Calculations on Zr on the Sc site (Zr$_\text{Sc}$) in Sc$_2$Ge$_2$S$_5$ (P$\bar{3}$m1, trigonal) (site fraction 1/8) with rSCAN (remark: doubtful) yield a net spin magnetization integrated over the cell of 0.984 μ_B and a highest spin moment of any atom of 0.275 μ_B.

Calculations on the (010) facet of Co$_2$VTiSi$_2$ (P2$_1$/m, monoclinic) (3.6 Å thick film) with DFT-PBE yield a mean nearest-neighbour distance of 2.299 Å, a geometric slab thickness excluding atomic radii of 2.399 Å and a shortest interatomic distance of 2.205 Å.